| crystal | space group | case | experiment | functional | calculated band gap [eV] |
|---|---|---|---|---|---|
| Ba2HfPbO6 | P4/mmm | uniaxial strain ε = -2.4% along [001] | - | hybrid DFT (HSE06) | 1.95 |
| GeBi3SbS7 | P3m1 | - | - | HSE06@PBE | 0.97 |
| In2Ag3Ge2 | C2/m | - | - | DFT (PBEsol) | 0.00 |
| ZnGeO2 | Cmc2_1 | - | - | revPBE | 1.35 |
| Sn3GeO4 | Cm | - | - | HSE06@PBE | 2.26 |
| γ-MgH2 | Pbcn | - | - | GW (G0W0@PBEsol) | 5.52 |
| cubic HfO2 | - | - | HfO2 (phase not stated): band gap = 5.8 eV (approximate) | GW (G0W0@LDA) | 5.71 |
| InAl5P6 | Cm | ε = -3% along [010], all other strain components zero | - | HSE06@PBE | 2.22 |
| Ga5AlN6 | P3m1 | -1% biaxial strain in the (0001) plane | - | HSE06@PBE | 3.52 |
| In2GaAlN4 | I-4 | - | - | DFT (r2SCAN) | 1.36 |
| GeSi2 | Imm2 | +1.6% isotropic strain within the (001) plane | - | GW (G0W0@PBE) | 0.72 |
| In5TlBi6 | P-4m2 | - | - | DFT (PBE) | 0.00 |